When a Zn atom (bonded to 4 O at 1.91 to 2.11 Å) in InGaZnO4 in the amorphous state (defect-free, quenched sample 5) is calculated with r²SCAN with semicore states (remark: such values missed their lab check; a learned potential made the glass), the zinc-67 quadrupolar coupling C_Q is 25.1 MHz.
We ran transition-state theory on rev-vdW-DF2//r²SCAN+rVV10 on the reaction AlMe2* → AlMe* + Me* (further dissociation; following AlMe3 → AlMe2* + Me*; the grafted Al is bonded to three Ru of the surface) on clean ruthenium (0001) surface (1.01 nm² cell) (remark: not checked against measurements; a higher saddle may lie on the way; a ligand had already left the adsorbed group, unlike in the equation; the starting fragment isn't quite the equation's; the surface rearranged as it relaxed) and found that its log10(k/s⁻¹) at 100 °C is -0.3, its log10(k/s⁻¹) at 200 °C is 2.1, its log10(k/s⁻¹) at 300 °C is 3.7 and its log10(k/s⁻¹) at 400 °C is 4.9.
When the reaction O-BCl2* + H2O + H2O → O-BCl(OH)* + HCl + H2O (co-reactant's ligand exchange; following O-H* + BCl3 → O-BCl2* + HCl; the grafted B is bonded to one O of the surface) on α-cristobalite SiO2(101) surface with a single-silanol density of 4.9 nm⁻² (1.63 nm² cell) is calculated with r²SCAN+rVV10, the lower bound on ν_imag at the transition state is 107 cm^-1.
When a two-atom system of uncharged Ne and Rb in free space (lowest electronic state found, relative to the separate atoms) is calculated with scalar-relativistic r²SCAN (remark: not checked against measurements), the E_int at R = 0.5 Å is 781.9 eV, the E_int at R = 0.6 Å is 460.0 eV, the E_int at R = 0.7 Å is 271.8 eV, the E_int at R = 0.8 Å is 163.5 eV, the E_int at R = 0.9 Å is 102.6 eV and the E_int at R = 1 Å is 67.59 eV.
We ran DD-PBE0 on HSE06 geometries on Ag on Si's site in diamond cubic Si [Fd-3m] (charge -1, spin 1, about C3v symmetry, nucleus: Si with 4 Si at 2.36 Å, 7.69 Å from the atom with the most spin, mean of 6 alike) (remark: the ground state is unsure; the isotropic part lacks core polarization) and found that its isotropic part of the ²⁹Si hyperfine tensor is -4.48 MHz and its anisotropic ²⁹Si hyperfine constant b (A∥ = a + 2b) is -0.99 MHz.
When the band of the bend of NH bonded to two Si (the higher in wavenumber of 2 such; one mode per cell) at the reacting site before the step N-H* + Hf(NEtMe)4 → N-Hf(NEtMe)3* + HNEtMe on β-Si3N4(0001) with 6.0 NH2 and 6.0 NH per nm² (1.5 nm² cell) is calculated with PBEsol (remark: not checked against measurements; rough, from few k-points), the total in-plane IR intensity per cell (both components added) is 240 km/mol.
We ran HSE06 on r²SCAN+rVV10 geometries on a two-layer H-MoTe2 slab with parallel orientation and AbA-BcB stacking order (at +1% biaxial strain, sites lettered from the bottom, anions in capitals) (remark: not checked against measurements) and found that its vacuum-aligned VBM at Γ (upper-side vacuum) is -5.196 eV, its wavefunction weight on layer 1 from the bottom at the valence band edge E_v is 47 %, its wavefunction weight on layer 2 from the bottom at the valence band edge E_v is 53 %, its E_CBM(K) − E_vac (top side) is -3.891 eV, its proportion of the conduction-band-edge state localised in layer 1 from the bottom is 100 % and its proportion of the conduction-band-edge state localised in layer 2 from the bottom is 0.00 %.
When a C atom (bonded to 3 H and N; C-N 1.45 Å; one of 7 alike) of intact adsorbed Hf(NMe2)4 on clean m-ZrO2(-111) (coverage 0.75 per nm²) is calculated with HSE06 ΔSCF on r²SCAN+rVV10 geometries (remark: not checked against measurements), the C 1s XPS chemical shift vs. C bonded to 3 H and one N in gaseous tetrakis(dimethylamido)hafnium is -0.53 eV.
We ran ωB97X-D3(BJ) on gaseous NFBr⁻ (triplet, in loosely held pieces, anion of: bromofluoronitrogen) and found that its d(N–F) is 1.323 Å, its d(N–Br) is 3.213 Å and its Br–N–F angle is 97 °.
When EtOH adsorbed on a free monolayer of MoS2 (coverage 0.72 per nm², intact) is calculated with RPA+rSE@PBEsol//r²SCAN+rVV10 (remark: not checked against measurements), the binding energy to the surface (negative if bound) is -0.30 eV.
We ran PBEsol + transition-state theory with r²SCAN vibrations on Al3Zr [Pm-3m, cubic] (0.2 at.% excess Al) (remark: the same calculation in r2SCAN missed its lab check on diffusion in compounds; a lower path may exist) and found that its E_a(D_f.u., 300 °C) for net transport of whole formula units, non-tracer is 3.33 eV, its common logarithm of the net-transport formula-unit diffusivity (not a tracer diffusivity) in cm²/s at 100 °C is -45.0, its common logarithm of the net-transport formula-unit diffusivity (not a tracer diffusivity) in cm²/s at 300 °C is -29.4 and its common logarithm of the net-transport formula-unit diffusivity (not a tracer diffusivity) in cm²/s at 400 °C is -25.0.
We ran ωB97M-V/SMD//B3LYP-D4 on the hydrolysis of Si(NHSiH3)2(OH)-OSiH3 (a SiON cluster model) at the Si-O bond by liquid water (3 further explicit waters, in pure water, associative path) (remark: this method missed its lab check) and found that its electronic complexation energy (reactant complex minus separated reactants) is -33.7 kJ mol⁻¹, its E_el(TS1) − E_el(separated reactants) for Si–O bond formation with 2 H transfers is 17.2 kJ mol⁻¹, its electronic energy of the adduct intermediate relative to the separated reactants is 12.0 kJ mol⁻¹, its electronic energy ΔE_el of the second TS (H transfer with rupture of the Si–O bond) referenced to the infinitely separated reactants is 25.5 kJ mol⁻¹ and its product complex (PC) electronic energy relative to infinitely separated reactants is -24.1 kJ mol⁻¹.
When polar orthorhombic (Pca21) HfO2 with Mg on 3.12% of the cation sites and compensating vacancies on 1.56% of the O sites ((001) film at +1% biaxial strain, one quasi-random Hf31MgO63 cell, uniform polarization reversal with the polar and spacer layers swapping roles) is calculated with PBEsol (remark: not checked against measurements), the polarization reversal barrier is 36.3 meV per formula unit, the end-point energy difference of the switching path (final minus initial) at fixed dopant arrangement is 15.0 meV per formula unit and the spontaneous polarization P_s (half the switched charge along c) is 48.3 μC cm⁻².
When the gas-phase fragmentation [SiCl(NH2)3]⁻ (weakly associated fragments) → [SiCl(NH2)2]⁻ + NH2 is calculated with ωB97M-V//ωB97X-D3(BJ) (remark: not checked against measurements; the ion is at best metastable), the dissociation energy (T = 0 K) is 2.22 eV.
We ran RPBE//r²SCAN+rVV10 on the reaction HfBr* + 3 F* → Hf vacancy + HfF3Br(g) at a top Hf atom (originally bonded to 5 F and 1 O) on a-HfO2 surface, F surface density 6.7 nm⁻² (1.19 nm² cell) (remark: not checked against measurements; one patch of a glass that a learned potential made; the surface is metastable, as it has a lower form) and found that its E_des of the etch product is 1.36 eV.
We ran ωB97M-V//ωB97X-D3(BJ) on the gas-phase dissociative electron attachment e⁻ + Mo(NtBu)Me → Mo(NtBu) + CH3⁻ (remark: not checked against measurements; a ground state's spin is unsure) and found that its thermochemical threshold at 0 K is 2.80 eV.
We ran harmonic transition-state theory on r²SCAN+rVV10//rev-vdW-DF2 on the reaction (MeCp)* + O* → cyclo[C(CH2)CHCHCHCH]* + OH* on Rh(111) (remark: the same calculation in rev-vdW-DF2 missed its lab check on barriers; the barrier may be too low, as DFT didn't follow the whole path; the slab's lower magnetic state isn't used) and found that its log10 of the forward rate constant in site⁻¹ s⁻¹ at 200 °C and unit coverages is 1.6, its log10 of the forward rate constant in site⁻¹ s⁻¹ at 300 °C and unit coverages is 3.6, its log10 of the forward rate constant in site⁻¹ s⁻¹ at 400 °C and unit coverages is 4.9 and its log10 of the backward rate constant in site⁻¹ s⁻¹ at 300 °C and unit coverages is 1.4.
When the open ledge with line direction [11-2] on the (111)-oriented surface of Ir [Fm-3m, cubic] (unreconstructed, one layer high, from the vicinal (465) surface with terraces 13.6 Å wide) is calculated with LDA on rescaled PBEsol geometries (remark: such dipoles came out smaller than the few measured ones), the step dipole moment per repeat unit (positive when it reduces the work function) is 0.361 D.
When Ag migration by the vacancy mechanism in ZrN [Fm-3m] (on Zr's site, paired with a vacancy of Zr) is calculated with r²SCAN (remark: not checked against measurements), the vacancy–solute binding energy, positive for attraction is -0.01 eV.
We ran LAK on r²SCAN geometries on an O atom (bonded to 1 In and 2 Ga at 1.82 to 2.17 Å) in amorphous In-Ga-Zn oxide (In:Ga:Zn = 1:3:2) (defect-free, quenched sample 5) (remark: such values missed their lab check; a learned potential made the glass) and found that its NQCC C_Q for ¹⁷O is 4.02 MHz.
We ran HSE06 on r²SCAN geometries on a Ga atom (with a share of the trapped electrons; neighbours O at 1.91, 1.92 and 1.96 Å; nearest metal Ga at 2.57 Å; 1.44 Å from the defect) at an O vacancy (charge 0; the missing O was bonded to 3 Ga; nearest metals Ga at 1.4 Å, Ga at 1.5 Å, Ga at 2.3 Å, Ga at 2.7 Å and Ga at 3.4 Å) in amorphous In-Ga oxide (In:Ga = 1:5) (remark: such values missed their lab check; a learned potential made the glass; includes a lasting rearrangement of the glass; the sign means little, as η is near 1) and found that its C_Q(⁷¹Ga) is -17.1 MHz and its quadrupolar asymmetry parameter η_Q is 0.89.
When the gas-phase dissociative electron attachment e⁻ + NiF(acac) → Ni(acac) + F⁻ (acac: acetylacetonato) is calculated with r²SCAN-D4//ωB97X-D3(BJ) (remark: not checked against measurements), the thermochemical threshold at 0 K is 1.51 eV.
When the reaction GeH3* → GeH2* + H* (decomposition of an adsorbed fragment; the group's H moves to a surface Si atom that is three or more bonds from its site, and its Ge atom bonds to a surface Si atom that is two bonds from its site) at the two atoms of one dimer (Ge-GeH3 and Ge-H) on Si(001)-(2×1) with no spectator adsorbates around the reaction site (2.36 nm² cell) is calculated with RPBE//r²SCAN+rVV10 (remark: not checked against measurements; a bare dimer is flat rather than buckled in some state), the reaction energy is -0.47 eV and the reaction energy to the product, at the best site found is -0.87 eV.
We ran a collision-limit estimate on ωB97M(2)//PBE0-D3(BJ) on the gas-phase reaction BCl2(hfac) → BCl2 + hfac (hfac: hexafluoroacetylacetonato) (remark: not checked against measurements) and found that its common logarithm of an upper bound on the high-pressure-limit rate constant in s⁻¹ at 200 °C is -38.4, its common logarithm of an upper bound on the high-pressure-limit rate constant in s⁻¹ at 300 °C is -28.0 and its common logarithm of an upper bound on the high-pressure-limit rate constant in s⁻¹ at 400 °C is -20.7.